{"compound": "D022 Pd3Ta", "system": "at p = 20 GPa", "method": "DFT (PBEsol)", "electronic density of states near the Fermi level (within about 0.2 eV) [states/eV per atom]": 0.330, "average Fermi velocity [10⁵ m/s]": 5.595}
{"compound": "orthorhombic Pd3PtNb2", "space_group": "Pmm2", "system": "biaxially strained by +1.5% in the (100) plane", "method": "DFT (PBEsol)", "cell volume per atom [Å3/atom]": 15.6}
{"compound": "monoclinic ordered AgAl0.5In0.5STe", "space_group": "C2", "method": "PET-MAD-S 1.6 (machine-learned potential)", "bulk elastic modulus [GPa]": 47}
{"compound": "triclinic Zn2Ag3CuSi2S8", "space_group": "P1", "system": "-1% [010] uniaxial strain", "method": "DFT (PBEsol)", "harmonic average of the effective mass of holes over crystal directions [m₀]": 0.684, "strain energy per atom [meV atom⁻¹]": 0.441, "stress along the uniaxial loading direction (positive for tension) [GPa]": -0.669}